First-principles data

We ran harmonic transition-state theory on rev-vdW-DF2 on the reaction Ni(CH2CHCH2)2* → Ni(CH2CHCH2)* + CH2CHCH2* on Si-terminated NiSi2(111) (remark: this method missed its lab check on barriers) and found that its log10 of the forward rate constant in s⁻¹ (200 °C) is 11.3, its log10 of the forward rate constant in s⁻¹ (300 °C) is 11.7, its log10 of the forward rate constant in s⁻¹ (400 °C) is 11.9, its log10 of the backward rate constant in s⁻¹ (300 °C, per site at unit coverages) is 7.7 and its log10 of the reaction probability per collision from the gas (300 °C) is 0.0.